{"formula": "SiO2 on 4H-SiC(0001) and (000-1)", "case": "interstitial C (charge +1; spin moment 1 μB; 6.8 Å into the 4H-SiC from the interface at the Si face (0001) of 4H-SiC; nearest its centre are C at 0.0 Å, C at 1.3 Å and Si at 1.8 Å) in a stack", "xc": "PBEsol on HSE06 geometries", "remark": "atoms' shifts narrowly missed their lab check; one small model of the interface", "initial-state C 1s binding energy shift due to the defect, for a single atom 1.3 Å from the defect centre [eV]": 1.10, "defect-induced initial-state Si 2p binding-energy shift for one atom 1.8 Å from the defect center (lower-valued of 2 site types at that distance) [eV]": 0.37, "change in Si 2p binding energy on introducing the defect (initial-state model, single atom, higher in value of 2 kinds of site 1.8 Å from the defect centre) [eV]": 0.53, "initial-state contribution to the defect-induced Si 2p binding-energy shift ΔE_B, averaged over 2 atoms at a distance of 2.6 Å from the defect center [eV]": 0.46, "initial-state contribution to the defect-induced C 1s binding-energy shift ΔE_B, averaged over 2 atoms at a distance of 2.7 Å from the defect center [eV]": 0.46, "initial-state contribution to the defect-induced C 1s binding-energy shift ΔE_B, averaged over 2 atoms at a distance of 2.8 Å from the defect center [eV]": 0.29}